Computed values

GaAl2B2As5(11-20) slab (R3m, #160), film 5.6 angstroms in thickness by r2SCAN -> mean distance to the nearest neighbour 2.194 Å, distance between the film's outermost nuclei 4.636 Å, shortest distance between two atoms 1.690 Å
Ta2Sn(001) slab (I4/mmm, #139), film 9.0 angstroms in thickness by r2SCAN -> mean distance to the nearest neighbour 2.789 Å, distance between the film's outermost nuclei 7.133 Å, shortest distance between two atoms 2.767 Å
YAl, (001)-cut slab, thickness ~11 Å, Si replacing the outermost Al atoms by PBEsol -> mean distance to the nearest neighbour 2.754 Å, height between the outermost atoms 8.790 Å, distance from a replaced site to the nearest atom of the rest of the film 2.543 Å
RbNbCl6(11-20) slab (R-3m, #166), film 4.8 angstroms in thickness by HSE06 -> mean distance to the nearest neighbour 2.496 Å, distance between the film's outermost nuclei 3.319 Å, shortest distance between two atoms 2.351 Å
MgZn2Se2Te (Cm), (010) surface, 8.3 Å film by HSE06 -> mean distance to the nearest neighbour 2.474 Å, distance between the film's outermost nuclei 6.987 Å, shortest distance between two atoms 2.394 Å
Ba5Mg4Ga, (110)-cut slab, approx. thickness: 9 Å, orientation: {110} (parent cubic basis), substitution: Ge for outermost Ga by PBEsol -> mean distance to the nearest neighbour 3.520 Å, height between the outermost atoms 6.134 Å, distance from a replaced site to the nearest atom of the rest of the film 3.289 Å
SrCuO4(001) slab (P-1, #2), film 18.4 angstroms in thickness by r2SCAN -> mean distance to the nearest neighbour 1.736 Å, distance between the film's outermost nuclei 17.09 Å, shortest distance between two atoms 1.298 Å
LaYNi2Ge4(110) slab (Amm2, #38), film 7.4 angstroms in thickness by r2SCAN -> mean distance to the nearest neighbour 2.488 Å, distance between the film's outermost nuclei 6.019 Å, shortest distance between two atoms 2.242 Å
InAu2SbBi2(11-20) slab (R3m, #160), film 4.7 angstroms in thickness by PBEsol -> mean distance to the nearest neighbour 2.780 Å, distance between the film's outermost nuclei 3.088 Å, shortest distance between two atoms 2.692 Å
SrPdCuAsSb(100) slab (P4/nmm, #129), film 6.8 angstroms in thickness by r2SCAN -> mean distance to the nearest neighbour 2.668 Å, distance between the film's outermost nuclei 4.858 Å, shortest distance between two atoms 2.418 Å
Ti2Al(10-10) slab (P-62m, #189), film 8.7 angstroms in thickness by r2SCAN -> mean distance to the nearest neighbour 2.748 Å, distance between the film's outermost nuclei 7.263 Å, shortest distance between two atoms 2.712 Å
Zr2Ta3Si4(010) slab (P21/c, #14), film 10.2 angstroms in thickness by r2SCAN -> mean distance to the nearest neighbour 2.569 Å, distance between the film's outermost nuclei 9.038 Å, shortest distance between two atoms 2.412 Å
LaPtGe3(100) slab (I4mm, #107), film 6.7 angstroms in thickness by r2SCAN -> mean distance to the nearest neighbour 2.601 Å, distance between the film's outermost nuclei 4.807 Å, shortest distance between two atoms 2.383 Å
CoAuCuSn3 (P-3m1), (10-10) surface, 7.0 Å film by r2SCAN -> mean distance to the nearest neighbour 2.557 Å, distance between the film's outermost nuclei 5.668 Å, shortest distance between two atoms 2.491 Å
VMnGa(100) slab (I4mm, #107), film 11.8 angstroms in thickness by PBEsol (remark: doubtful) -> mean distance to the nearest neighbour 2.409 Å, distance between the film's outermost nuclei 10.66 Å, shortest distance between two atoms 2.208 Å
KFeMo2O8(10-10) slab (P-3m1, #164), film 4.9 angstroms in thickness by HSE06 (remark: doubtful: the cell's symmetry or starting geometry may have kept it from a lower structure) -> mean distance to the nearest neighbour 1.798 Å, distance between the film's outermost nuclei 3.309 Å, shortest distance between two atoms 1.697 Å
Rb2CdF4(001) slab (I4/mmm, #139), film 20.7 angstroms in thickness by HSE06 -> mean distance to the nearest neighbour 2.390 Å, distance between the film's outermost nuclei 18.39 Å, shortest distance between two atoms 2.194 Å
ordered ZrSb0.5P0.5(11-20) slab (P63/mmc, #194), film 5.7 angstroms in thickness by r2SCAN -> mean distance to the nearest neighbour 2.594 Å, distance between the film's outermost nuclei 4.448 Å, shortest distance between two atoms 2.469 Å
ZrIrPtZn (I-4m2), (100) surface, 8.2 Å film by r2SCAN -> mean distance to the nearest neighbour 2.700 Å, distance between the film's outermost nuclei 6.750 Å, shortest distance between two atoms 2.640 Å
Cd6SSe5(10-10) slab (P31m, #157), film 19.2 angstroms in thickness by HSE06 -> mean distance to the nearest neighbour 2.596 Å, distance between the film's outermost nuclei 17.62 Å, shortest distance between two atoms 2.530 Å
HfTaAg(110) slab (P4/nmm, #129), film 14.4 angstroms in thickness by r2SCAN -> mean distance to the nearest neighbour 2.830 Å, distance between the film's outermost nuclei 12.11 Å, shortest distance between two atoms 2.708 Å
Cd3O2Cl2(010) slab (P21/c, #14), film 10.1 angstroms in thickness by HSE06 -> mean distance to the nearest neighbour 2.260 Å, distance between the film's outermost nuclei 9.333 Å, shortest distance between two atoms 2.072 Å
Cd4HgS4Te (Cm), (010) surface, 8.4 Å film by HSE06 -> mean distance to the nearest neighbour 2.521 Å, distance between the film's outermost nuclei 7.412 Å, shortest distance between two atoms 2.452 Å
YNi4Sb2(100) slab (P42/mnm, #136), film 11.1 angstroms in thickness by r2SCAN -> mean distance to the nearest neighbour 2.501 Å, distance between the film's outermost nuclei 11.30 Å, shortest distance between two atoms 2.293 Å